DFT results

compound & space group & theory & result \\
\hline
MnF$_{3}$ & C2/c, monoclinic & r²SCAN+U & elastic constant (C11) 55.8 GPa; elastic constant (C12) -8.2 GPa; elastic constant (C13) 36.1 GPa; elastic constant (C22) 46.0 GPa; elastic constant (C23) 17.6 GPa; elastic constant (C33) 95.9 GPa \\
alpha-CaAlF$_{5}$ & C2/c, monoclinic & r2SCAN & bulk modulus 86 GPa \\